Simulation summary

Calculations on orthorhombic FrSr(BH4)3 (No. 18) with r²SCAN yield a 2p-projected electron count per B site in the occupied bands of 2.9, a boron 2p band centre (filled states only, valence band top at zero) of -0.82 eV, a 1s-projected electron count per H site in the occupied bands of 1.0 and a hydrogen 1s band centre (filled states only, valence band top at zero) of -2.01 eV.
With r²SCAN, we obtain for monoclinic Mo2Rh5Pt5 (No. 12) a 4d-projected electron count per Mo site in the occupied bands of 5.0, a centre of gravity of the occupied Mo 4d states with respect to the Fermi energy of -3.49 eV, a 4d-projected electron count per Rh site in the occupied bands of 8.2, a centre of gravity of the occupied Rh 4d states with respect to the Fermi energy of -3.06 eV, a 5d-projected electron count per Pt site in the occupied bands of 8.8 and a centre of gravity of the occupied Pt 5d states with respect to the Fermi energy of -3.92 eV.
Calculations on hexagonal Zr5NiSn3 (No. 193) with r²SCAN yield a 4d-projected electron count per Zr site in the occupied bands of 3.1, a centre of gravity of the occupied Zr 4d states with respect to the Fermi energy of -1.72 eV, a 3d-projected electron count per Ni site in the occupied bands of 8.8, a centre of gravity of the occupied Ni 3d states with respect to the Fermi energy of -2.18 eV, a 5s-projected electron count per Sn site in the occupied bands of 1.3 and a centre of gravity of the occupied Sn 5s states with respect to the Fermi energy of -7.74 eV.
Calculations on orthorhombic MnCo (No. 74) with r²SCAN yield a 3d-projected electron count per Mn site in the occupied bands of 5.7, a centre of gravity of the occupied Mn 3d states with respect to the Fermi energy of -2.12 eV, a 3d-projected electron count per Co site in the occupied bands of 7.8 and a centre of gravity of the occupied Co 3d states with respect to the Fermi energy of -2.19 eV.
With r²SCAN, we obtain for cubic MgRhPdZn (No. 216) a 4d-projected electron count per Rh site in the occupied bands of 8.9, a centre of gravity of the occupied Rh 4d states with respect to the Fermi energy of -1.77 eV, a 4d-projected electron count per Pd site in the occupied bands of 9.6, a centre of gravity of the occupied Pd 4d states with respect to the Fermi energy of -3.01 eV, a 3d-projected electron count per Zn site in the occupied bands of 10 and a centre of gravity of the occupied Zn 3d states with respect to the Fermi energy of -6.81 eV.
Calculations on Y4Ni3Ga16 (P4/mmm) with r²SCAN yield a 4p-projected electron count per Ga site in the occupied bands of 2.1 and a centre of gravity of the occupied Ga 4p states with respect to the Fermi energy of -3.81 eV.
Calculations on tetragonal La2Ag3In4Ga (No. 115) with r²SCAN yield a 5d-projected electron count per La site in the occupied bands of 2.1, a centre of gravity of the occupied La 5d states with respect to the Fermi energy of -1.84 eV, a 4f-projected electron count per La site in the occupied bands of 0.1, a centre of gravity of the occupied La 4f states with respect to the Fermi energy of -1.29 eV, a 4d-projected electron count per Ag site in the occupied bands of 9.7 and a centre of gravity of the occupied Ag 4d states with respect to the Fermi energy of -5.19 eV.
Calculations on tetragonal Rb2TlNpO6 (No. 139) with r²SCAN yield a 4p-projected electron count per Rb site in the occupied bands of 5.9, a rubidium 4p band centre (filled states only, valence band top at zero) of -8.83 eV, a 6s-projected electron count per Tl site in the occupied bands of 0.9, a thallium 6s band centre (filled states only, valence band top at zero) of -5.01 eV, a 6p-projected electron count per Tl site in the occupied bands of 0.7 and a thallium 6p band centre (filled states only, valence band top at zero) of -2.96 eV.
Calculations on RhPdPtSn (Pmmm) with r²SCAN yield a 5s-projected electron count per Sn site in the occupied bands of 1.4, a centre of gravity of the occupied Sn 5s states with respect to the Fermi energy of -7.75 eV, a 5p-projected electron count per Sn site in the occupied bands of 2.5 and a centre of gravity of the occupied Sn 5p states with respect to the Fermi energy of -4.50 eV.
With r²SCAN, we obtain for tetragonal NiZn a 3d-projected electron count per Ni site in the occupied bands of 9.1, a centre of gravity of the occupied Ni 3d states with respect to the Fermi energy of -1.77 eV, a 3d-projected electron count per Zn site in the occupied bands of 10 and a centre of gravity of the occupied Zn 3d states with respect to the Fermi energy of -7.44 eV.
Calculations on monoclinic C6H8N2O2 (No. 14) with r²SCAN+rVV10 yield a 2p-projected electron count per N site in the occupied bands of 2.3 and a nitrogen 2p band centre (filled states only, valence band top at zero) of -7.26 eV.
With r²SCAN+rVV10, we obtain for triclinic C12H8F2OS (No. 2) a 3p-projected electron count per S site in the occupied bands of 1.7, a sulfur 3p band centre (filled states only, valence band top at zero) of -7.94 eV, a 2p-projected electron count per F site in the occupied bands of 5.4 and a fluorine 2p band centre (filled states only, valence band top at zero) of -4.43 eV.
With r²SCAN, we obtain for tetragonal La2Cu4ZnSi3 (No. 115) a 5d-projected electron count per La site in the occupied bands of 2.5, a centre of gravity of the occupied La 5d states with respect to the Fermi energy of -2.58 eV, a 4f-projected electron count per La site in the occupied bands of 0.2, a centre of gravity of the occupied La 4f states with respect to the Fermi energy of -1.97 eV, a 3d-projected electron count per Cu site in the occupied bands of 9.7 and a centre of gravity of the occupied Cu 3d states with respect to the Fermi energy of -3.49 eV.
With r²SCAN, we obtain for tetragonal CeUSbN2 (No. 107) a 5f-projected electron count per U site in the occupied bands of 2.7, a centre of gravity of the occupied U 5f states with respect to the Fermi energy of -1.63 eV, a 5s-projected electron count per Sb site in the occupied bands of 1.6, a centre of gravity of the occupied Sb 5s states with respect to the Fermi energy of -8.94 eV, a 5p-projected electron count per Sb site in the occupied bands of 3.5 and a centre of gravity of the occupied Sb 5p states with respect to the Fermi energy of -1.92 eV.
With r²SCAN+rVV10, we obtain for Ba2IrInN (P4/mmm) a 5p-projected electron count per In site in the occupied bands of 2.4, a centre of gravity of the occupied In 5p states with respect to the Fermi energy of -1.08 eV, a 2p-projected electron count per N site in the occupied bands of 4.2 and a centre of gravity of the occupied N 2p states with respect to the Fermi energy of -4.76 eV.
Calculations on triclinic C13H16AuCl3N2 (No. 2) with r²SCAN+rVV10 yield a 2p-projected electron count per N site in the occupied bands of 3.2, a nitrogen 2p band centre (filled states only, valence band top at zero) of -6.20 eV, a 1s-projected electron count per H site in the occupied bands of 0.7, a hydrogen 1s band centre (filled states only, valence band top at zero) of -5.45 eV, a 5d-projected electron count per Au site in the occupied bands of 9.5 and a gold 5d band centre (filled states only, valence band top at zero) of -1.86 eV.
With r²SCAN, we obtain for orthorhombic Sc2GaSb (No. 63) a 5s-projected electron count per Sb site in the occupied bands of 1.6, a centre of gravity of the occupied Sb 5s states with respect to the Fermi energy of -9.49 eV, a 5p-projected electron count per Sb site in the occupied bands of 4.0 and a centre of gravity of the occupied Sb 5p states with respect to the Fermi energy of -2.61 eV.
Calculations on triclinic C17H15NO4S (No. 2) with r²SCAN+rVV10 yield a 2p-projected electron count per N site in the occupied bands of 3.7, a nitrogen 2p band centre (filled states only, valence band top at zero) of -3.85 eV, a 3p-projected electron count per S site in the occupied bands of 1.4 and a sulfur 3p band centre (filled states only, valence band top at zero) of -7.65 eV.
With r²SCAN+rVV10, we obtain for monoclinic LiBa2GaSe4 (No. 11) a 5p-projected electron count per Ba site in the occupied bands of 6.0, a barium 5p band centre (filled states only, valence band top at zero) of -12.51 eV, a 4s-projected electron count per Ga site in the occupied bands of 1.0, a gallium 4s band centre (filled states only, valence band top at zero) of -7.29 eV, a 4p-projected electron count per Ga site in the occupied bands of 1.8 and a 4p-projected electron count per Se site in the occupied bands of 5.1.
Calculations on trigonal Zr4CSb2As (No. 164) with r²SCAN yield a 4d-projected electron count per Zr site in the occupied bands of 3.1, a 2p-projected electron count per C site in the occupied bands of 3.3, a centre of gravity of the occupied C 2p states with respect to the Fermi energy of -2.79 eV, a 5s-projected electron count per Sb site in the occupied bands of 1.5, a centre of gravity of the occupied Sb 5s states with respect to the Fermi energy of -9.57 eV and a 5p-projected electron count per Sb site in the occupied bands of 3.6.
With r²SCAN, we obtain for La2Pd4AgSn3 (P-4m2) a 5d-projected electron count per La site in the occupied bands of 2.0, a centre of gravity of the occupied La 5d states with respect to the Fermi energy of -2.15 eV, a 4f-projected electron count per La site in the occupied bands of 0.1, a centre of gravity of the occupied La 4f states with respect to the Fermi energy of -1.69 eV, a 4d-projected electron count per Pd site in the occupied bands of 9.3 and a centre of gravity of the occupied Pd 4d states with respect to the Fermi energy of -3.15 eV.
With r²SCAN, we obtain for tetragonal Zr2TiZnN (No. 123) a 2p-projected electron count per N site in the occupied bands of 4.1 and a centre of gravity of the occupied N 2p states with respect to the Fermi energy of -5.23 eV.
With r²SCAN, we obtain for rhombohedral Li3Pu3TaS8 (No. 166) a 6d-projected electron count per Pu site in the occupied bands of 2.0, a 5f-projected electron count per Pu site in the occupied bands of 5.4, a centre of gravity of the occupied Pu 5f states with respect to the Fermi energy of -1.20 eV, a 5d-projected electron count per Ta site in the occupied bands of 3.5, a 3p-projected electron count per S site in the occupied bands of 4.6 and a centre of gravity of the occupied S 3p states with respect to the Fermi energy of -3.89 eV.
Calculations on tetragonal Ir5Sn6Bi (No. 107) with r²SCAN yield a 6s-projected electron count per Bi site in the occupied bands of 1.8, a centre of gravity of the occupied Bi 6s states with respect to the Fermi energy of -11.69 eV, a 6p-projected electron count per Bi site in the occupied bands of 3.2 and a centre of gravity of the occupied Bi 6p states with respect to the Fermi energy of -3.94 eV.
With r²SCAN+U+rVV10, we obtain for Cs2CrCl4F2 (C2/m) a 2p-projected electron count per F site in the occupied bands of 5.5 and a fluorine 2p band centre (filled states only, valence band top at zero) of -3.50 eV.
Calculations on Ti3Ni4As4 (I-42m) with r²SCAN yield a 4p-projected electron count per As site in the occupied bands of 4.0 and an arsenic 4p band centre (filled states only, valence band top at zero) of -3.60 eV.
Calculations on triclinic C8H10Cl6Mo2O5S (No. 2) with r²SCAN+rVV10 yield a 4d-projected electron count per Mo site in the occupied bands of 4.0, a molybdenum 4d band centre (filled states only, valence band top at zero) of -4.18 eV, a 1s-projected electron count per H site in the occupied bands of 0.7, a hydrogen 1s band centre (filled states only, valence band top at zero) of -4.99 eV, a 2p-projected electron count per C site in the occupied bands of 2.9 and a carbon 2p band centre (filled states only, valence band top at zero) of -4.37 eV.
With r²SCAN+rVV10, we obtain for CsZnAuS2 (Cmme) a 3p-projected electron count per S site in the occupied bands of 5.1 and a sulfur 3p band centre (filled states only, valence band top at zero) of -2.98 eV.
Calculations on orthorhombic YScRh2Ga4 (No. 38) with r²SCAN yield a 4s-projected electron count per Ga site in the occupied bands of 1.1, a centre of gravity of the occupied Ga 4s states with respect to the Fermi energy of -6.82 eV, a 4p-projected electron count per Ga site in the occupied bands of 2.2 and a centre of gravity of the occupied Ga 4p states with respect to the Fermi energy of -3.03 eV.
With r²SCAN, we obtain for monoclinic Sr2AgAu6Ge (No. 12) a 4d-projected electron count per Ag site in the occupied bands of 9.8, a centre of gravity of the occupied Ag 4d states with respect to the Fermi energy of -4.84 eV, a 5d-projected electron count per Au site in the occupied bands of 9.8, a centre of gravity of the occupied Au 5d states with respect to the Fermi energy of -4.59 eV, a 4s-projected electron count per Ge site in the occupied bands of 1.7 and a centre of gravity of the occupied Ge 4s states with respect to the Fermi energy of -8.77 eV.
Calculations on rhombohedral Ti8O13 (No. 148) with r²SCAN+U yield a 3d-projected electron count per Ti site in the occupied bands of 2.1, a titanium 3d band centre (filled states only, valence band top at zero) of -4.09 eV, a 2p-projected electron count per O site in the occupied bands of 5.0 and an oxygen 2p band centre (filled states only, valence band top at zero) of -5.10 eV.
With r²SCAN, we obtain for Hf3Zr2Al (Cmmm) a 5d-projected electron count per Hf site in the occupied bands of 3.0, a centre of gravity of the occupied Hf 5d states with respect to the Fermi energy of -1.56 eV, a 4d-projected electron count per Zr site in the occupied bands of 3.1, a centre of gravity of the occupied Zr 4d states with respect to the Fermi energy of -1.54 eV, a 3p-projected electron count per Al site in the occupied bands of 2.5 and a centre of gravity of the occupied Al 3p states with respect to the Fermi energy of -2.41 eV.